DFT results

We ran rev-vdW-DF2//r2SCAN+rVV10 on the etch step HBr(g) → Br (on 1 Ga) + H (on 1 O) (HBr splitting its H-Br bond, starting over Zn and O) on amorphous InGaZnO₄ surface bearing 6.9 OH per square nanometre (A = 1.16 nm² per surface cell) (remark: not checked against measurements; one patch of a glass that a learned potential made; other bonds change too; the surface is metastable, as it has a lower form) and found that its ΔE_rxn for the same dissociation from isolated reactants to the lowest-energy product located (not necessarily the bonding shown in the equation) is -1.74 eV.

We ran RPBE//r2SCAN+rVV10 on the etch step (*O)3Si(OH) + COF2(g) → (*O)3SiF + COF(OH)(g) (COF2 replacing OH) on α-cristobalite SiO₂(101) with a single-silanol density of 4.9 × 10^14 cm⁻² (A = 1.63 nm² per surface cell) (remark: r2SCAN+rVV10 missed its lab check on barriers) and found that its Ea from the adsorbed state is 1.44 eV, its relative energy of the transition state, with the separated reactants as zero is 1.42 eV and its reverse activation energy from the adsorbed products is 2.38 eV.